a C dangling bond with three Si neighbors and an added F atom near the polar 4H-SiC/SiO2 interface in model 3 (4H-SiC(000-1) C-face/SiO2, interface no. 2, 0.9 Å on the semiconductor side) was studied in DFT-HSE06 (remark: one site in one model; the site was built around H, so may be tight; a lower structure may be missing; a nearby site is lower; a lower state of another sort isn't counted; includes a wider rearrangement of the stack; not checked against measurements), where its binding energy (positive if bound) relative to interstitial F 7.1 Å into the 4H-SiC (Fermi level at the CBM of 4H-SiC) equals 1.60 eV.